Calculated properties

1. In2SeS, sheet: optB88-vdW (remark: doubtful) ionization energy 6.21 eV
2. ordered In₀.₅Ga₀.₅S, freestanding sheet, constrained to the InGaSe₂ lattice: r²SCAN+SOC (remark: doubtful) ionization energy 6.26 eV
3. ZrPtS₄, freestanding sheet, uniaxial ΔL/L0 = +1% along the in-plane direction orthogonal to a shortest lattice vector: DFT (PBEsol) ionization energy 5.98 eV
4. In2Sb2S3Te3, sheet: DFT (PBE) (remark: doubtful) ionization energy 4.79 eV
5. GaSe, sheet: r2SCAN meta-GGA ionization energy 6.07 eV
6. Bi₃SbS₃Te₃, freestanding sheet, biaxial in-plane strain ε = +2%: r2SCAN meta-GGA (remark: doubtful) ionization energy 5.98 eV
7. In3GaSe4, sheet, +2% biaxial strain in its plane: DFT (PBE) (remark: doubtful) ionization energy 5.80 eV
8. MgGeSe₂, freestanding sheet: DFT (PBEsol) (remark: doubtful) ionization energy 6.63 eV
9. Ge2SSe, sheet, +1.2% biaxial strain in its plane: DFT (PBE) ionization energy 4.87 eV
10. ScSbSeTe₂, freestanding sheet: revPBE (remark: doubtful) ionization energy 4.31 eV
11. WSTe, freestanding sheet: DFT-LDA (remark: doubtful) ionization energy 4.37 eV
12. Ga₄SSe₂Te₃, freestanding sheet: DFT (PBE) (remark: doubtful) ionization energy 4.33 eV
13. ScTeCl, freestanding sheet: DFT (PBEsol) ionization energy 6.98 eV
14. Mg₂SnBr₆, freestanding sheet, biaxial in-plane strain ε = +3%: DFT-LDA ionization energy 6.87 eV
15. HfTiAs₂Br₂, freestanding sheet, biaxial in-plane strain ε = +1%: PBE+U (remark: doubtful) ionization energy 5.13 eV
16. cadmium diiodide, freestanding sheet: HSE06 hybrid DFT ionization energy 7.10 eV
17. Bi₂Te₂Se, freestanding sheet, constrained to the Bi₂Te₂S lattice: PBE+D3 (remark: doubtful) ionization energy 5.33 eV
18. germanium disulphide, freestanding sheet, uniaxial ΔL/L0 = +1.5% along the in-plane direction orthogonal to a shortest lattice vector: vdW-DF-cx ionization energy 5.33 eV
19. HfTiSSe₃, freestanding sheet: r2SCAN meta-GGA ionization energy 5.68 eV
20. In₃Ga₃Se₂STe₃, freestanding sheet: PW91 (remark: doubtful) ionization energy 4.80 eV
21. ordered WS₀.₅Se₁.₅, freestanding sheet, uniaxial ΔL/L0 = +2% along the in-plane direction orthogonal to a shortest lattice vector: DFT (PBEsol) (remark: doubtful) ionization energy 5.13 eV
22. moly disulfide, freestanding sheet, constrained to the MoSe₂ lattice: HSE06@PBE ionization energy 5.89 eV
23. ordered PbS₀.₅Se₀.₅, freestanding sheet, biaxial in-plane strain ε = +1%: DFT (PBEsol) ionization energy 4.40 eV
24. Sc₂BiSbSe₄Te₂, freestanding sheet, biaxial in-plane strain ε = +2%: DFT (PBE) (remark: doubtful) ionization energy 4.70 eV
25. SnPtSe₄, freestanding sheet, biaxial in-plane strain ε = +0.5%: DFT (PBEsol) ionization energy 5.48 eV
26. stannous selenide, freestanding sheet, biaxial in-plane strain ε = +2%: WC ionization energy 4.60 eV
27. Zr₂Sn₂TeS₃Se₄, freestanding sheet: DFT (PBEsol) (remark: doubtful) ionization energy 5.91 eV
28. MoTe2, sheet: PBE0@PBE ionization energy 5.37 eV
29. TiHf₂S₄Se₂, freestanding sheet: WC ionization energy 5.79 eV
30. GST-124, freestanding sheet, biaxial in-plane strain ε = +0.75%: MS2 (remark: doubtful) ionization energy 5.18 eV
31. ordered PtS₀.₅Se₁.₅, freestanding sheet: DFT-LDA (remark: doubtful) ionization energy 5.60 eV
32. tungsten(IV) selenide, freestanding sheet: DFT (PBE) ionization energy 5.12 eV